First-principles data

We ran DFT-r2SCAN on a substitutional W impurity at the Si site (W_Si) in ruthenium silicide RuSi (Pm3̄m) (remark: not checked against measurements) and found that its formation energy above that of the most favorable W site, at the Ru-rich extreme where the formation energy of a native defect falls to zero is 2.43 eV, its formation energy above that of the most favorable W site, at the Si-rich extreme where the formation energy of a native defect falls to zero is 3.90 eV and its defect formation energy relative to the lowest-energy W site, with chemical potentials halfway between their extremes is 3.16 eV.

When a substitutional W impurity at the Al site (W_Al) in Rh-Al compound RhAl (Pm3̄m) is calculated with DFT-r2SCAN (remark: not checked against measurements), the formation energy above that of the most favorable W site, at the Rh-rich extreme where the formation energy of a native defect falls to zero is 0.00 eV, the formation energy above that of the most favorable W site, at the Al-rich extreme where the formation energy of a native defect falls to zero is 2.33 eV and the defect formation energy relative to the lowest-energy W site, with chemical potentials halfway between their extremes is 0.70 eV.

We ran DFT-PBEsol on a substitutional W impurity at the Ti site (W_Ti) in Al-Ti compound Al₃Ti (I4/mmm) (Strukturbericht D0_22) (remark: not checked against measurements) and found that its formation energy above that of the most favorable W site, at the Al-rich extreme where the formation energy of a native defect falls to zero is 0.00 eV, its formation energy above that of the most favorable W site, at the Ti-rich extreme where the formation energy of a native defect falls to zero is 0.00 eV and its defect formation energy relative to the lowest-energy W site, with chemical potentials halfway between their extremes is 0.00 eV.

When a substitutional W impurity at the Cu site (W_Cu) in Cu-Al compound CuAl (C2/m) (Cu 2a site, β = 125°) is calculated with DFT-r2SCAN (remark: not checked against measurements), the formation energy above that of the most favorable W site, at the Cu-rich extreme where the formation energy of a native defect falls to zero is 0.77 eV, the formation energy above that of the most favorable W site, at the Al-rich extreme where the formation energy of a native defect falls to zero is 0.77 eV and the defect formation energy relative to the lowest-energy W site, with chemical potentials halfway between their extremes is 0.77 eV.